Within MACE-MPA-0 (machine-learned potential), HfZrRh₄ (F4̄3m) is found to have a wavenumber of the lowest-lying optical phonon at the Brillouin zone centre (negative if imaginary) of -61.03 cm⁻¹.
Zr₂InN (P6₃/mmc) was studied in HSE06, where its wavenumber of the lowest-lying optical phonon at the Brillouin zone centre (negative if imaginary) equals 66.60 cm⁻¹.
TaPt (Cmcm) (biaxial ε_∥ = +1.5%, (010) plane) was studied in HSE06, where its wavenumber of the lowest-lying optical phonon at the Brillouin zone centre (negative if imaginary) equals 86.32 cm⁻¹.
B1 ScS (-2.25% uniaxial deformation along [001]) was studied in r2SCAN, where its wavenumber of the lowest-lying optical phonon at the Brillouin zone centre (negative if imaginary) equals 308.6 cm⁻¹.
Within non-SCC DFTB (tight binding), 4H-SiC is found to have a wavenumber of the lowest-lying optical phonon at the Brillouin zone centre (negative if imaginary) of 202.7 cm⁻¹.
PdAu₂Sn₄ (R3̄m) (+2% uniaxial deformation along [0001]) was studied in r2SCAN, where its wavenumber of the lowest-lying optical phonon at the Brillouin zone centre (negative if imaginary) equals 22.50 cm⁻¹.
Within PET-OMAD-S (machine-learned potential), InGa₃AlSb₅ (R3m) is found to have a wavenumber of the lowest-lying optical phonon at the Brillouin zone centre (negative if imaginary) of 28.27 cm⁻¹, a mean phonon thermal conductivity κ_ph at a temperature of 300 K of 10.88 W m-1 K-1, a κ_L (⊥ c, 300 K) of 12.51 W m-1 K-1 and an orientation-averaged phonon thermal conductivity at room temperature for isotopically pure material of 11.01 W m-1 K-1.
AlBr₂I (P1̄) (at 2 GPa) was studied in HSE06+D3(BJ), where its wavenumber of the lowest-lying optical phonon at the Brillouin zone centre (negative if imaginary) equals 44.99 cm⁻¹.
C₃FN (P2₁/m) was studied in rVV10, where its wavenumber of the lowest-lying optical phonon at the Brillouin zone centre (negative if imaginary) equals 56.80 cm⁻¹.
Ba4SSe3 (Cmmm) (+2.4% biaxial strain in the (100) plane) was studied in r2SCAN, where its wavenumber of the lowest-lying optical phonon at the Brillouin zone centre (negative if imaginary) equals 54.88 cm⁻¹, its ε_∞ (isotropic average) equals 4.603 and its static refractive index n(0) averaged over directions equals 2.146.
Na₃AuO (Pm3̄m) was studied in BEEF-vdW, where its wavenumber of the lowest-lying optical phonon at the Brillouin zone centre (negative if imaginary) equals -50.43 cm⁻¹.
Within PBEsol, CdHg₂Zn₂Se₅ (I4̄m2) (+2% biaxial strain parallel to (001), zero out-of-plane strain) is found to have a wavenumber of the lowest-lying optical phonon at the Brillouin zone centre (negative if imaginary) of 24.67 cm⁻¹.
Within r2SCAN, zinc-blende BeSe (F4̄3m) (+2.4% biaxial strain parallel to (111), zero out-of-plane strain) is found to have a wavenumber of the lowest-lying optical phonon at the Brillouin zone centre (negative if imaginary) of 453.2 cm⁻¹.
MgHg₃S₂Te₂ (Amm2) was studied in PET-OMAD-S (machine-learned potential), where its wavenumber of the lowest-lying optical phonon at the Brillouin zone centre (negative if imaginary) equals 11.71 cm⁻¹.
Within r2SCAN, In₃Ga₂AsSb₄ (R3m) (-0.75% uniaxial deformation along [0001]) is found to have a wavenumber of the lowest-lying optical phonon at the Brillouin zone centre (negative if imaginary) of 27.75 cm⁻¹.
Within HISS, CsKCaBrI₃ (Imm2) is found to have a wavenumber of the lowest-lying optical phonon at the Brillouin zone centre (negative if imaginary) of -42.33 cm⁻¹.
HgZn₃S₂Se₂ (Pm) (+1% uniaxial deformation along [100]) was studied in PBEsol, where its wavenumber of the lowest-lying optical phonon at the Brillouin zone centre (negative if imaginary) equals 32.00 cm⁻¹.
Within r2SCAN, InNbO₄ (P2/c) (at 4 GPa) is found to have a wavenumber of the lowest-lying optical phonon at the Brillouin zone centre (negative if imaginary) of 122.2 cm⁻¹.
MgAu2ZnSn (P3m1) (on the lattice of MgAu2ZnAl) was studied in PET-MAD-S 1.6 (machine-learned potential), where its wavenumber of the lowest-lying optical phonon at the Brillouin zone centre (negative if imaginary) equals 51.42 cm⁻¹.
Within PBEsol, Sr₂BiNbO₆ (C2/m) is found to have a wavenumber of the lowest-lying optical phonon at the Brillouin zone centre (negative if imaginary) of -52.59 cm⁻¹, an ε_∞ (isotropic average) of 5.968 and a static refractive index n(0) averaged over directions of 2.443.
Within HSE06, Au₃Zn₂Al (Cmmm) (at 5 GPa) is found to have a wavenumber of the lowest-lying optical phonon at the Brillouin zone centre (negative if imaginary) of 18.25 cm⁻¹.
Within LDA, Y₃AlN (Pm3̄m) is found to have a wavenumber of the lowest-lying optical phonon at the Brillouin zone centre (negative if imaginary) of 141.1 cm⁻¹.
Within r2SCAN, Sr₂ZrNbO₆ (Pm) (fixed Sr₂ZrTiO₆ cell) is found to have a wavenumber of the lowest-lying optical phonon at the Brillouin zone centre (negative if imaginary) of 65.38 cm⁻¹.
Within PBEsol, CuInSb (P3m1) is found to have a wavenumber of the lowest-lying optical phonon at the Brillouin zone centre (negative if imaginary) of 96.25 cm⁻¹.